Calculated properties

Ca₃In₆Bi₂Sb (C2/m); r2SCAN; mass per unit volume: 6.737 g/cc; avg. NN distance r_NN: 3.245 Å; unit-cell parameter a: 12.17 Å; unit-cell edge length b: 6.583 Å; length of lattice vector c: 8.348 Å; β angle of the conventional unit cell: 96.25 °
Al₂C₃N₆ (R3̄c); PBEsol (remark: without LO-TO splitting); ω_max(Γ): 2280 cm^-1
Sc2Ti3N4 (P-3m1), on the lattice of Sc2Hf3N4; HSEsol+SOC; calculated E_gap: 0.00 eV
Ir₂CdAl (P4/mmm); PBEsol; lowest zone-centre optic mode frequency (negative when imaginary): 99.08 cm^-1
ReMoB2 (Amm2); r2SCAN+rVV10; E_f: -0.32 eV atom⁻¹
PdSnF6 (R-3), +0.75% biaxial strain in the (0001) plane; r2SCAN; length of lattice vector c: 14.51 Å; mass per unit volume: 4.760 g/cc; avg. NN distance r_NN: 2.003 Å; shortest center-to-vertex distance in the Pd coordination polyhedron: 2.147 Å; maximum first-shell Pd–neighbour separation r_max: 2.147 Å; out-of-plane strain normal to (0001): -0.438 % [observed: unstrained PdSnF6 (LiSbF6 type, R-3): c = 14.64 Å]
Au₂AgGa₂ (P3̄m1); r2SCAN-L; mean atomic volume: 19.3 Å³ per atom
Ni6BiSb (Cmmm); PBEsol; mean atomic volume: 12.9 Å³ per atom